Simulation summary

yttrium tantalum niobium oxide (Y2TaNbO8) (C2) by HSE06@PBE → calculated smallest direct gap 5.962 eV
Cd3CTe (Pmmm) by GGA-PBE → density of states within about 0.2 eV of the Fermi level 0.249 states/eV per atom